Calculated properties

OH-terminated m-HfO$_{2}$(001) (7.6 bridging OH nm⁻²), surface Hf atom (bonded to 6 O, and to F of the adsorbate; 1.2 Å below the adsorbate-free surface's top heavy atom) beside intact adsorbed BF3, coverage 0.95 × 10¹⁴ cm⁻² by HSE06 ΔSCF on r²SCAN+rVV10 geometries (remark: its lab check passed, but had no case like this; less sure for a transition metal in a compound) => Hf 4f7/2 binding energy shift relative to the substrate peak 0.49 eV